[DFT-r2SCAN] SrMgSn (P63mc): DOS at EF with SOC = 0.06 per eV per atom
[r²SCAN+rVV10] Na2PbBiCl8 (P2/m): DOS at EF with SOC = 0.25 per eV per atom
[DFT-r2SCAN] Mg3HfZn4 (I4/mmm): DOS at EF with SOC = 0.34 per eV per atom, cohesive energy including spin-orbit coupling = 2.25 eV per atom
[r²SCAN+rVV10] YCu2Sb2O4S2 (I4/mmm): DOS at EF with SOC = 0.24 per eV per atom
[DFT-r2SCAN] Hf2Co2Ir2InAl (P-4m2): DOS at EF with SOC = 0.28 per eV per atom
[DFT-r2SCAN] Ni6PtSb (Fm-3m): DOS at EF with SOC = 0.83 per eV per atom
[DFT-r2SCAN] Ca3Cu4Sn7 (C2/m): DOS at EF with SOC = 0.29 per eV per atom
[DFT-r2SCAN] Zr9Re4B (P63/mmc): DOS at EF with SOC = 0.69 per eV per atom